DFT results

RPBE-D3//r2SCAN+rVV10 gives H2 adsorbed on α-cristobalite SiO2(101) with 4.9 Si-CH3 per nm² (coverage 0.61 per nm², intact) (remark: not checked against measurements) an E_slab+ads − E_slab − E_ads,free of -0.09 eV.

HSE06-D3//r2SCAN+rVV10 gives trisilylamine adsorbed on hydroxylated α-Al2O3(0001), with 15.3 bridging OH per nm² (molecular adsorption, coverage 0.73 nm⁻²) (remark: not checked against measurements) an E_slab+ads − E_slab − E_ads,free of -0.77 eV.

RPBE-D3//r2SCAN+rVV10 gives SiF4 adsorbed on Si0.5Ge0.5(100)-(2×1), with one Cl on each dimer atom (coverage 0.82 per nm², intact) (remark: not checked against measurements; one random arrangement of the alloy) an E_slab+ads − E_slab − E_ads,free of -0.14 eV.

r2SCAN+rVV10//rev-vdW-DF2 gives SiCl₃N(CH₃)₂ adsorbate on Si-terminated RhSi(011) with the MnP structure (lattice axes b < a < c) (remark: the same calculation in rev-vdW-DF2 missed its lab check) a chemisorption or physisorption energy (negative if bound) of -1.19 eV and a formation energy with gas-phase CH₄, NH₃, SiH₄, HCl and H₂ molecules as reference of -2.19 eV.

optB88-vdW//rev-vdW-DF2 predicts that CH₃CN adsorbed on the N/Ti termination of TiN(100) (remark: the same calculation in rev-vdW-DF2 missed its lab check) has a chemisorption or physisorption energy (negative if bound) of -0.73 eV and a reaction energy to form it from the gases CH₄, NH₃ and H₂ of 2.57 eV.

RPBE//rev-vdW-DF2 gives AlBr₂Cl adsorbed on the Al/Sc termination of Al₃Sc(111) (remark: the same calculation in rev-vdW-DF2 missed its lab check) a chemisorption or physisorption energy (negative if bound) of -1.04 eV and a formation energy relative to Al(s), HBr(g), HCl(g) and H₂(g) of -3.94 eV.

RPA+rSE@PBEsol//r2SCAN+rVV10 gives adsorbed H₂O on unpassivated Si(100) with a p(2×2) buckled-dimer reconstruction (molecular adsorption, coverage 0.85 nm⁻²) (remark: the same calculation in CCSD(T)-corrected RPA+rSE missed its lab check) an E_slab+ads − E_slab − E_ads,free of -0.83 eV.

rev-vdW-DF2//r2SCAN+rVV10 predicts that atomic oxygen on the bare germanium (100) surface with p(2×2) tilted dimers (adsorbate surface density 0.78 × 10¹⁸ m⁻²) (remark: the same calculation in r2SCAN+rVV10 missed its lab check; a bond of the surface opens) has an E_slab+ads − E_slab − E_ads,free of -5.55 eV and an adsorption energy with respect to 1/2 O₂(g) of -2.47 eV.

RPBE-D3//r2SCAN+rVV10 gives iPrOH adsorbed on hydroxylated anatase TiO2(001), with 4.7 terminal OH per nm² (molecular adsorption, coverage 0.78 nm⁻²) (remark: not checked against measurements; the real surface's reconstruction is left out) an E_slab+ads − E_slab − E_ads,free of -0.71 eV.

optB88-vdW//rev-vdW-DF2 predicts that CH3 adsorbed on W(110) (remark: the same calculation in rev-vdW-DF2 missed its lab check) has a chemisorption or physisorption energy (negative if bound) of -2.58 eV and an E_form using CH₄ gas and H₂ gas as references of -0.16 eV.

RPBE-D3//r2SCAN+rVV10 predicts that GeH₄ at the β-Si₃N₄(0001) surface with F and NH densities of 6.0 and 6.0 per nm² (molecular adsorption, coverage 0.67 nm⁻²) (remark: not checked against measurements) has an E_slab+ads − E_slab − E_ads,free of -0.26 eV.

r2SCAN+rVV10 gives CH2 adsorbed on Ru(0001), with a full layer of H in fcc hollows (coverage 0.99 per nm², intact) (remark: not checked against measurements; a bond of the surface opens) an E_slab+ads − E_slab − E_ads,free of -3.88 eV.

ωB97M-V//r2SCAN+rVV10 gives ZrCp(NMe2)3 adsorbed on a free monolayer of MoS2 (molecular adsorption, coverage 0.72 nm⁻²) (remark: not checked against measurements) an E_slab+ads − E_slab − E_ads,free of -0.92 eV.

r2SCAN+rVV10 predicts that adsorption system of N₂ on hydroxylated HfO₂(1̄11) (monoclinic phase), 2.3 terminal and 2.3 bridging OH nm^-2 (molecular adsorption, coverage 0.76 nm⁻²) (remark: not checked against measurements) has an E_slab+ads − E_slab − E_ads,free of -0.39 eV.

optB88-vdW//rev-vdW-DF2 predicts that F-precovered Mo(110) (7.1 F per nm²) with adsorbed CH₃ (simulation cell of 1.12 nm² in the surface plane) (remark: the same calculation in rev-vdW-DF2 missed its lab check on clean surfaces; the layer rearranges into a higher form than its reference, and a lower one may exist) has a chemisorption or physisorption energy (negative if bound) of -2.10 eV and a shift in adsorption energy vs. the clean surface (positive if weaker) of 0.47 eV.

optB88-vdW//rev-vdW-DF2 gives F-precovered Ir(111) (3.9 F per nm²) with adsorbed CH₃OH (simulation cell of 1.03 nm² in the surface plane) (remark: the same calculation in rev-vdW-DF2 missed its lab check on clean surfaces) a chemisorption or physisorption energy (negative if bound) of -1.58 eV and a shift in adsorption energy vs. the clean surface (positive if weaker) of -0.86 eV.

optB88-vdW//rev-vdW-DF2 gives AlH3(N(CH3)3) adsorbed on Al-terminated θ-CuAl2(001) precovered with 1.1 acac per nm² (1.83 nm² cell, acac: acetylacetonate) (remark: the same calculation in rev-vdW-DF2 missed its lab check on clean surfaces) a chemisorption or physisorption energy (negative if bound) of -1.66 eV.

r2SCAN+rVV10//rev-vdW-DF2 gives Hacac adsorbed on Cu(111) (Hacac: acetylacetone (enol)) (remark: the same calculation in rev-vdW-DF2 missed its lab check) a chemisorption or physisorption energy (negative if bound) of -0.81 eV and a reaction energy to form it from the gases CH₄, H₂O and H₂ of 5.21 eV.

rev-vdW-DF2 predicts that the cyclic adsorbate CH(SiCl₃)CHCHCHCH on the Si termination of hexagonal MoSi₂(101̄1) (remark: this method missed its lab check) has a chemisorption or physisorption energy (negative if bound) of -1.38 eV and an E_f (vs. HCl(g), SiH₄(g), CH₄(g), H₂(g)) of 2.05 eV.

r2SCAN+rVV10 gives GaMe3 adsorbed on a free monolayer of WS2 (coverage 0.72 per nm², intact) (remark: not checked against measurements) an E_slab+ads − E_slab − E_ads,free of -0.49 eV.

RPBE//rev-vdW-DF2 predicts that Cl-precovered Rh(111) (4.0 Cl per nm²) with adsorbed Si₂H₆ (simulation cell of 1.01 nm² in the surface plane) (remark: the same calculation in rev-vdW-DF2 missed its lab check on clean surfaces; it may split as it lands) has a chemisorption or physisorption energy (negative if bound) of 0.27 eV.

RPA+rSE@PBEsol//r2SCAN+rVV10 gives SiH₄ adsorbed on bare rutile-phase SnO₂(110) (molecular adsorption, coverage 0.78 nm⁻²) (remark: not checked against measurements; depends on the slab's thickness; at best metastable, as a reacted form is lower in r2SCAN+rVV10) an E_slab+ads − E_slab − E_ads,free of -0.49 eV.

r2SCAN+rVV10 gives SiCl4 adsorbed on bare amorphous InGaZnO4 (coverage 0.86 per nm², intact) (remark: not checked against measurements; one small patch, and a learned potential made the glass; at best metastable, as a reacted form is lower in r2SCAN+rVV10) an E_slab+ads − E_slab − E_ads,free of -1.37 eV.

rev-vdW-DF2//r2SCAN+rVV10 predicts that Si₂Cl₆ on a free-standing graphene monolayer (molecular adsorption, coverage 0.77 nm⁻²) (remark: not checked against measurements) has an E_slab+ads − E_slab − E_ads,free of -0.46 eV.

RPBE//rev-vdW-DF2 predicts that SiH₃Cl adsorbed on C49 TiSi₂(021) with Si termination (a < c < b setting) (remark: the same calculation in rev-vdW-DF2 missed its lab check) has a chemisorption or physisorption energy (negative if bound) of 0.22 eV and a reaction energy to form it from the gases SiH₄, HCl and H₂ of -0.46 eV.

RPBE//rev-vdW-DF2 predicts that C₂H₄ adsorbed on Si-terminated t-WSi₂(112) (remark: the same calculation in rev-vdW-DF2 missed its lab check) has a chemisorption or physisorption energy (negative if bound) of -0.78 eV and an E_form using CH₄ gas and H₂ gas as references of 1.64 eV.

rev-vdW-DF2//r2SCAN+rVV10 predicts that MeOH adsorbed on a free monolayer of h-BN (coverage 0.74 per nm², intact) (remark: not checked against measurements) has an E_slab+ads − E_slab − E_ads,free of -0.20 eV.

RPBE//rev-vdW-DF2 predicts that the HBr adsorbate on the mixed molybdenum/nitrogen termination of beta-Mo₂N(001) (remark: the same calculation in rev-vdW-DF2 missed its lab check; some starts fell apart, so it may be short-lived) has a chemisorption or physisorption energy (negative if bound) of -0.05 eV.

RPBE//rev-vdW-DF2 gives CoCl₂ adsorbed on the Al/Co termination of CoAl(110) (remark: the same calculation in rev-vdW-DF2 missed its lab check) a chemisorption or physisorption energy (negative if bound) of -1.76 eV and a reaction energy of formation from solid cobalt, gaseous HCl and gaseous H₂ of -0.83 eV.

HSE06-D3//r2SCAN+rVV10 predicts that atomic F adsorbed on amorphous Ta2O5 with 4.7 OH per nm² (coverage 0.79 per nm²) (remark: not checked against measurements; one small patch, and a learned potential made the glass; the surface is metastable, as it has a lower form) has an E_slab+ads − E_slab − E_ads,free of -2.10 eV and an adsorption energy with respect to 1/2 F₂(g) of -1.33 eV.

rev-vdW-DF2//r2SCAN+rVV10 predicts that SiH₄ adsorbate on a bare α-MoO₃(010) slab (molecular adsorption, coverage 0.77 nm⁻²) (remark: not checked against measurements; at best metastable, as a reacted form is lower in r2SCAN+rVV10) has an E_slab+ads − E_slab − E_ads,free of -0.15 eV.

RPBE//rev-vdW-DF2 predicts that Cl atom adsorbed on the Al/Ir-terminated (110) surface of IrAl (remark: the same calculation in rev-vdW-DF2 missed its lab check) has a chemisorption or physisorption energy (negative if bound) of -2.78 eV and an E_form using HCl gas and H₂ gas as references of -0.58 eV.